Simulation summary

Task: estimate the PET-OMat-S (machine-learned potential) result for an intermetallic CoIn8(10-10) slab in P-62m (6.7 Å slab).
Answer: specific surface energy 0.35 J m-2

Q: What does MACE-MPA-0+D3(BJ) (machine-learned potential) give for a Ga2In3AsSb4(010) slab in Cm (4.4 Å slab)?
A: The specific surface energy is 0.54 J m-2.

Q: What does r2SCAN give for an intermetallic AuSnBi(11-20) slab in P3m1 (8.4 Å slab) (remark: doubtful: it includes the strain energy of another functional's geometry)?
A: The specific surface energy is 0.60 J m-2.

Q: What does r2SCAN give for an intermetallic MgYPt2(110) slab in Fm-3m (7.0 Å slab)?
A: The specific surface energy is 1.10 J m-2.

Task: estimate the PET-OMat-S (machine-learned potential) result for the (0001) surface plane of iron zirconium germanide (Fe6ZrGe4) in R-3m (19.7 Å slab) (remark: not the ground state).
Answer: specific surface energy 1.33 J m-2

Q: What does HSE03 give for an intermetallic HfZrSn(001) slab in P4/nmm (7.9 Å slab) (remark: doubtful: it includes the strain energy of another functional's geometry)?
A: The specific surface energy is 1.13 J m-2.

Task: estimate the LDA result for an Al2GaN2P(11-20) slab in P3m1 (10.0 Å slab) (remark: doubtful: it includes the strain energy of another functional's geometry).
Answer: specific surface energy 0.85 J m-2

Q: What does HSEsol give for an intermetallic CoAuSn6(10-10) slab in R-3 (9.1 Å slab) (remark: doubtful: it includes the strain energy of another functional's geometry)?
A: The specific surface energy is 0.56 J m-2.

Q: What does TM give for the (110) surface of HfTi4N5 in I4/mmm (4.3 Å film) (remark: doubtful: it includes the strain energy of another functional's geometry)?
A: The specific surface energy is 1.74 J m-2.

Q: What does PET-MAD-S 1.6 (machine-learned potential) give for the (101) surface of Li2GeF6 in P42/mnm (8.1 Å film)?
A: The specific surface energy is 0.37 J m-2.

Task: estimate the r2SCAN+SOC result for an intermetallic AuCu5(100) slab in Cmmm (5.5 Å slab).
Answer: specific surface energy 1.62 J m-2

Q: What does N12 give for the (11-20) surface plane of lanthanum gold germanide (LaAuGe) in P-6m2 (11.0 Å slab) (remark: doubtful: it includes the strain energy of another functional's geometry)?
A: The specific surface energy is 1.06 J m-2.

Task: estimate the optB88-vdW result for the (100) surface plane of zirconium tantalum silicide (ZrTaSi) in P4/nmm (9.5 Å slab) (remark: doubtful: it includes the strain energy of another functional's geometry).
Answer: specific surface energy 2.54 J m-2

Q: What does r2SCAN give for the (100) surface plane of yttrium nickel zinc silicide (YNiZnSi2) in I-4m2 (7.8 Å slab)?
A: The specific surface energy is 1.68 J m-2.

Q: What does SOGGA give for the (100) surface of LaRh2Si2N in I4/mmm (4.0 Å film) (remark: doubtful: it includes the strain energy of another functional's geometry)?
A: The specific surface energy is 1.84 J m-2.

Task: estimate the PET-OMat-S (machine-learned potential) result for an intermetallic Fe3Co2Ni(11-20) slab in P3m1 (6.1 Å slab) (remark: not the ground state).
Answer: specific surface energy 2.42 J m-2